DFT results

Q: What does r²SCAN+rVV10 give for Ca2 Cd1 Mg1 O4 [R3m]?
A: The harmonic average of the effective mass of holes over crystal directions is 1.162 m₀.